B1-phase Al₀.₆₇Sc₀.₃₃N with Ge occupying 6.25% of the cation sites and 2.08% of the cation sites vacant for charge compensation, zero pressure, one Al₂₈Sc₁₆Ge₃N₄₈ SQS / PBEsol (remark: not checked against measurements) / a: 4.220 Å
surface monovacancy on (111)-oriented bcc W, unreconstructed surface / PBEsol (remark: the same calculation in r2SCAN missed its lab check on pure metals' adatoms; this ideal face wouldn't be stable in equilibrium) / diffusion barrier Em: 2.02 eV / activation energy of diffusion, formation plus migration: 2.82 eV